## Ba3In2O6 (space group I4/mmm), +2% biaxial strain in the (110) plane
PBEsol results
remark: without LO-TO splitting
top zone-centre optical mode: 534 1/cm

## In4SnO8 (space group C2/m), -2.4% uniaxial strain along [001]
PBEsol results
remark: without LO-TO splitting
top zone-centre optical mode: 695 1/cm

## Ba2IrO4 (space group I4/mmm), +0.5% biaxial strain in the (110) plane
PET-MAD-S 1.6 (machine-learned potential) results
remark: without LO-TO splitting
top zone-centre optical mode: 557 1/cm

## In₂S₂Se (space group #71)
PBEsol results
remark: without LO-TO splitting
top zone-centre optical mode: 306 1/cm